Simulation summary

Within HSE06 on r²SCAN geometries, an In atom (neighbours O at 2.12, 2.13, 2.13, 2.16 and 2.23 Å; nearest metal Ga at 3.11 Å; 5.22 Å from the defect) at an O vacancy (charge +1; the missing O was bonded to 1 In, 1 Ga and 1 Zn; nearest metals In at 2.0 Å, Zn at 2.0 Å, Ga at 2.6 Å, Ga at 3.2 Å and In at 3.8 Å) in a-InGaZnO4 (cooling rate 3 K/ps) (remark: not checked against measurements; a learned potential made the glass; it may ionize in a larger cell; this method's Ga and In couplings were 30 to 70% too small in two measured radicals; the isotropic part lacks core polarization; this form is never the stable one in HSE06) is found to have an isotropic ¹¹⁵In hyperfine coupling of 71.0 MHz, a principal ¹¹⁵In hyperfine value (smallest in size) of 71.0 MHz, a principal ¹¹⁵In hyperfine value (middle in size) of 71.0 MHz and a principal ¹¹⁵In hyperfine value (largest in size) of 72.0 MHz.